Calculated properties

We ran DFT-PBE on a thin (110)-oriented layer of BaMg₂N₂ (thickness: approx. 11 Å, indexing: ordered cell, substitution: Sr for outermost Ba) (remark: doubtful) and found that its work function φ is 2.9 eV.